Formula & Space group & Theory & Result \\
\hline
MgCdHg₂S₄ & R3m, rhombohedral & HSE06 & volume 25.1 A^3/atom \\
AgBSe2 & C2/c & PBEsol & E_f -0.03 eV per atom \\